Ba18Y11BiMo6O54 (space group #2) by HSE06 → computed band gap with SOC 0.93 eV